Computed values

1. CdSe (F-43m), cleavage on the (100) plane, with a stepped cut in a cell of 6.13 × 6.13 Å: PBEsol on rescaled r2SCAN geometries (remark: not checked against measurements; may be of another magnetic state; may depend on the slab's thickness) relaxed work of separation (both faces together, for the lowest structure found in r2SCAN) 0.879 J/m²
2. titanium carbosilicide (No. 194), osmium atom occupying a titanium lattice site, energetically preferred site among the inequivalent ones: PBEsol on r2SCAN geometries (remark: not checked against measurements) solution energy (against bulk Os and bulk Ti) 2.09 eV
3. amorphous In-Ga-Zn oxide (In:Ga:Zn = 1:1:4), Ga atom (bonded to 4 O; 3.66 Å from the defect) at interstitial H (charge -1; as a hydroxyl; nearest metals Zn at 2.4 Å, Ga at 2.6 Å, Zn at 2.6 Å, Ga at 2.7 Å and Zn at 2.8 Å): LAK on r2SCAN geometries (remark: such values missed their lab check; a learned potential made the glass; the structure isn't a minimum in HSE06; it may ionize in a larger cell; metals trap two of the electrons, and in HSE06 such forms are almost never as stable as charge +1; includes a lasting rearrangement of the glass) quadrupole coupling C_Q of ⁷¹Ga 10.0 MHz
4. reaction Ru(chd)(CO)3* → Ru(chd)(CO)2* + CO* on Ru(0001) precovered with 7.5 CO per nm², 1.59 nm² cell, chd: 1,3-cyclohexadiene: rev-vdW-DF2 Ru-C distance in the transition state (breaking bond) 2.81 Å, magnitude of the transition state's imaginary frequency (rigid slab) 74 cm-1, net Bader charge on the adsorbate in the transition state -0.76 e, zero-point correction to the forward barrier -0.02 eV
5. RuTi (No. 221), vacancy-assisted osmium migration, Ti-site substitutional–vacancy pair, vacancy also on the Ti site: DFT-r2SCAN (remark: not checked against measurements; may not be converged with the cell's size) solute-vacancy binding energy (positive if they attract) 0.32 eV
6. amorphous multicomponent oxide with In, Ga and Zn cations in a mole ratio of 1:4:1, nearest metal to an H on metal at interstitial H (charge -1): DFT-r2SCAN (remark: such values missed their lab check, which had only other elements; a learned potential made the glass; some sites include a lasting rearrangement of the glass; most sites probably have a lower form) size of the quadrupole coupling C_Q of ¹¹⁵In (mean over 6 sites where that is In) 182 MHz, size of the quadrupole coupling C_Q of ¹¹⁵In (lowest of 6 sites where that is In) 95 MHz, size of the quadrupole coupling C_Q of ¹¹⁵In (highest of 6 sites where that is In) 281 MHz, scatter (1σ) of the size of the quadrupole coupling C_Q of ¹¹⁵In (over 6 sites where that is In) 67 MHz, size of the quadrupole coupling C_Q of ¹¹⁵In (mean over the 3 sites where it's bonded to 4 O and 1 H) 152 MHz, size of the quadrupole coupling C_Q of ¹¹⁵In (mean over the 3 sites where it's bonded to 5 O and 1 H) 211 MHz
7. [Hf(C2O4)2(OH)(H2O)2]- (solvent: water), pentagonal bipyramidal, singlet, ligand bound by 4 carboxyl O; ligand, in any protonation state: oxalate: B3LYP-D4/C-PCM with 12 explicit outer waters mean bond length from Hf to the ligand's carboxyl O 2.188 Å, mean bond length from Hf to hydroxide 2.015 Å, mean bond length from Hf to water 2.228 Å, number of hydrogen bonds donated to the outer waters 5, number of hydrogen bonds accepted from the outer waters 8
8. H-elimination step cyclo[CCH(O)CH2CH2CCHCH2CH2]* → cyclo[CCH(O)CH2CH2CCHCHCH2]* + H* on an Rh(100) slab: optB88-vdW//rev-vdW-DF2 (remark: not checked against measurements) reaction energy (each species adsorbed separately) -0.49 eV
9. an N vacancy near the interface of Si3N4 on Si(001), 2.3 Å into the amorphous Si3N4 from interface 2, at a site bonded to 3 Si: TASK (remark: one site in one model; includes a wider rearrangement of the stack; the carrier is trapped on other atoms nearby; its rebonding leaves an atom further out short of a bond; the same calculation in HSE06 missed its lab check) transition level above valence band of Si (+1/0) 0.50 eV, transition level above valence band of Si (0/-1) 0.67 eV
10. amorphous In-Ga-Zn oxide (In:Ga:Zn = 1:3:2), O atom (bonded to 2 Ga and 1 Zn; 1.67 Å from the defect) at interstitial H (charge +1; as a hydroxyl; nearest metals Ga at 2.4 Å, Ga at 2.5 Å, Ga at 2.5 Å, Zn at 2.6 Å and In at 3.1 Å): LAK on r2SCAN geometries (remark: such values missed their lab check; a learned potential made the glass) quadrupole coupling C_Q of ¹⁷O 3.20 MHz
11. ordered In0.5Al0.5P (No. 115), tungsten atom occupying an aluminum lattice site: r2SCAN with HSE06 band edges lowest stable charge -1 e
12. ZrC (Fm-3m), interstitial Co: optB86b-vdW on r2SCAN geometries (remark: not checked against measurements) solution energy (against bulk Co) 5.14 eV
13. titanium trialuminide (No. 139), free-standing (112) slab, 1.37 nm thick,, TiAl3-type structure, 6-atomic-layer film: RPBE on rescaled r2SCAN geometries (remark: functionals differ widely on its moments) density of states at the Fermi level 0.596 states/(eV atom)
14. Zn0.67Mg0.33O in the NaCl (B1) structure containing 4.17% beryllium on the metal sites, zero pressure, one Zn30Mg16Be2O48 SQS: DFT-PBEsol (remark: the same calculation in r2SCAN+rVV10 missed its lab check) energy relative to the wurtzite phase 103.4 meV per formula unit
15. wurtzite ZnO (P63mc), N on O's site next to interstitial Zn, charge +1, C1 symmetry, local vibrational mode: the 2nd highest of 3 found about its light atoms: HSE06 at r2SCAN's lattice (remark: its lab check passed, but had no case like this; may lie within the host's longitudinal optical band) harmonic wavenumber 613 cm-1
16. amorphous In-Zn mixed oxide with a molar In-to-Zn ratio of 1:2, O atom (neighbours Zn at 2.07 Å (which has 3 O), Zn at 2.07 Å (4 O), Zn at 2.11 Å (5 O), Zn at 2.13 Å (5 O), Zn at 2.32 Å (5 O); 2.67 Å from the defect) at an O vacancy (charge 0; the missing O was bonded to 4 Zn; nearest metals Zn at 1.4 Å, Zn at 1.6 Å, Zn at 1.7 Å, Zn at 2.3 Å and Zn at 3.1 Å): HSE06 on r2SCAN geometries (remark: such values missed their lab check; a learned potential made the glass) quadrupole coupling C_Q of ¹⁷O -2.31 MHz, field-gradient asymmetry η 0.77
17. In-doped Σ13 (431)[-111] symmetric tilt grain boundary in bcc Mo, 1 solute atom per 1.01 nm²: DFT-r2SCAN (remark: this method missed its lab check) segregation energy from a substitutional site in bulk Mo (negative if bound) (most stable site) -0.79 eV
18. elemental silicon, gold on a lattice site adjacent to gallium on a lattice site, charge 0, spin 1, about C3v symmetry, nucleus: Ga with 3 Si at 2.39 Å and 1 Au at 2.66 Å, part of the defect, 2.66 Å from the atom with the most spin: r2SCAN on HSE06 geometries (remark: the ground state is unsure; the isotropic part lacks core polarization; in a test radical the isotropic part was over 25% off the all-electron value) isotropic ⁶⁹Ga hyperfine coupling a -21.3 MHz, axial ⁶⁹Ga hyperfine coupling b (A∥ = a + 2b) -1.82 MHz
19. In(OH)2(H2O)–AsH2 + H2O (aqueous In–As cleavage, InAs cluster model), pure-water hydrolysis, 2 explicit water molecules added: ωB97M-V/SMD//B3LYP-D4 (remark: this method missed its lab check; the metal has fewer neighbors than in many solids, so may react far more easily than its film; the metal may hold too few waters; ωB97M-V's barriers on metals are below measured ones) Gibbs energy barrier at 25 °C (largest rise from the reactants or any minimum reached first) 105.1 kJ/mol, log10 of the Eyring rate per bond in s⁻¹ (25 °C, in pure water) -5.6
20. cubic Y2O3 (Ia-3), vacancy of O next to interstitial H, charge -1, C1 symmetry, local vibrational mode: the highest of 3: RPBE at r2SCAN's lattice harmonic wavenumber 1113 cm-1
21. α-cristobalite SiO2(101) slab bearing 4.9 single silanols (≡Si-OH) per square nanometer of surface, band of the symmetric C-H stretch of CH3 bonded to N (4 modes per cell) at the reacting site after the step O-SiMe3* + ZrCp(NMe2)3 → O-Zr(C5H5)(NMe2)2* + SiMe3(NMe2) (earlier: SiMe3(NMe2) binds at O-H and loses NMe2 as HNMe2), 1.6 nm² supercell: rev-vdW-DF2 (remark: not checked against measurements; the product may have lower forms) infrared intensity (per cell, field normal to the surface) 39 km/mol
22. solid Fe(C9H10BN6)2 (C9H10BN6 has SMILES c1cnn([BH-](n2cccn2)n2cccn2)c1), molecular crystal, space group P42/ncm, 4 formula units per primitive cell: PBE0-D4//rev-vdW-DF2 (remark: the same calculation in rev-vdW-DF2 missed its lab check on differences between like compounds) static sublimation energy (no vibrations) 138.0 kJ/mol, sublimation enthalpy at 298 K 134.1 kJ/mol, D4 dispersion part of the static sublimation energy 163.9 kJ/mol
23. amorphous In-Zn oxide (In:Zn = 2:1), In atom (bonded to 6 O; 3.07 Å from the defect) at an O vacancy with one H 4.4 Å away (charge -1; as H on metal; the missing O was bonded to 2 In and 2 Zn; the metals nearest to the vacant site are In at 1.8 Å, In at 2.0 Å, Zn at 2.2 Å, Zn at 3.2 Å and In at 3.5 Å): LAK on r2SCAN geometries (remark: such values missed their lab check, which had only other elements; a learned potential made the glass; the structure isn't a minimum in HSE06; it may ionize in a larger cell; metals trap two of the electrons, and in HSE06 such forms are almost never as stable as charge +1) quadrupole coupling C_Q of ¹¹⁵In 110 MHz
24. amorphous In-Ga mixed oxide with a molar In-to-Ga ratio of 1:5, O atom (neighbours Ga at 1.88 Å (which has 4 O), Ga at 1.88 Å (4 O), Ga at 1.94 Å (4 O)), defect-free quenched configuration #5, spectral broadening 1 eV, measured ZnO peak used as the energy calibration standard: r2SCAN with half a core hole (remark: not checked against measurements; a learned potential made the glass) peak cross-section of the O K-edge absorption (1st of 3 peaks) 1.05 Mb, peak cross-section of the O K-edge absorption (2nd of 3 peaks) 1.25 Mb, peak cross-section of the O K-edge absorption (3rd of 3 peaks) 0.68 Mb
25. anatase TiO2:F (I41/amd) with F_O on 0.781% of O sites, 4.6×10²⁰ cm⁻³, periodic neutral impurities, r2SCAN lattice of the undoped host, spin-orbit coupling neglected: TASK on r2SCAN geometries (remark: not checked against measurements) Fermi level above the conduction band edge (undoped host with as many electrons in jellium) 0.201 eV
26. amorphous In-Zn mixed oxide with a molar In-to-Zn ratio of 5:1, O atom (neighbours In at 2.13 Å (which has 5 O), In at 2.21 Å (5 O), In at 2.22 Å (6 O), In at 2.23 Å (6 O)), defect-free quenched configuration #7, spectral broadening 1 eV, measured ZnO peak used as the energy calibration standard: r2SCAN with a full core hole (remark: not checked against measurements; a learned potential made the glass) peak cross-section of the O K-edge absorption (1st of 3 peaks) 1.22 Mb, peak cross-section of the O K-edge absorption (2nd of 3 peaks) 0.79 Mb, peak cross-section of the O K-edge absorption (3rd of 3 peaks) 0.40 Mb
27. aqueous conversion of [CoI2(H2O)4] (octahedral, quartet) to [CoI2(H2O)3] (trigonal bipyramidal, quartet), equation balanced using liquid H2O: LC-ωPBE-D3(BJ)/SMD//B3LYP-D4 with no outer waters (remark: not checked against measurements) standard Gibbs energy change at 25 °C -2.2 kJ/mol
28. amorphous multicomponent oxide with In, Ga and Zn cations in a mole ratio of 5:1:6, O atom (bonded to 3 In and 1 Zn; 3.92 Å from the defect) at interstitial H (charge -1; as a hydroxyl; nearest metals In at 2.6 Å, In at 2.6 Å, In at 2.6 Å, Ga at 2.7 Å and Zn at 2.9 Å): DFT-r2SCAN (remark: such values missed their lab check; a learned potential made the glass; it may ionize in a larger cell; metals trap two of the electrons, and in HSE06 such forms are almost never as stable as charge +1; includes a lasting rearrangement of the glass) quadrupole coupling C_Q of ¹⁷O 2.82 MHz, field-gradient asymmetry η 0.58
29. scission of Si3H8* into SiH3SiH2* and SiH3* on Si-terminated WSi2 (112) in its tetragonal form, precovered with 9.6 CO per nm², 1.24 nm² surface supercell: harmonic transition-state theory on RPBE//rev-vdW-DF2 (remark: the surface itself rearranges; the layer rearranges into a lower form than its reference; the layer has a lower arrangement that the search missed; counts from the reactant's rearranged layer; the search may have missed a lower arrangement of the layer; may include a further rebuilding of the surface; the layer is metastable; a lower path may have been missed; no saddle, and the path may rise further; the reactant is unbound in this method, so this means little) log10 of the forward rate constant in s⁻¹ (200 °C) -18.3, log10 of the forward rate constant in s⁻¹ (300 °C) -12.7, log10 of the forward rate constant in s⁻¹ (400 °C) -8.7
30. NaCl-type AlN with 16.7% Be and 16.7% Si substitution on the cation sublattice, zero pressure, one Al32Be8Si8N48 SQS: r2SCAN+rVV10 volume per cation site 15.73 Å³
31. wurtzite AlN with Y on 33.3% of the cation sites, (0001) film at -2% biaxial strain, one quasi-random Al32Y16N48 cell, lowest unconstrained path found for polarization reversal in 48 formula units: DFT-PBEsol (remark: not checked against measurements) switching barrier 28.6 meV per formula unit
32. rutile tin(IV) oxide (No. 136), indium atom occupying a tin lattice site adjacent to a niobium atom occupying a tin lattice site, charge +1, spin 1/2, about Cs symmetry, nucleus: Sn with 6 O at 2.05 to 2.08 Å, 4.77 Å from the atom with the most spin, mean of 2 alike: PBEsol on HSE06 geometries (remark: the isotropic part lacks core polarization) isotropic ¹¹⁹Sn hyperfine coupling a 25.7 MHz, axial ¹¹⁹Sn hyperfine coupling b (A∥ = a + 2b) -0.18 MHz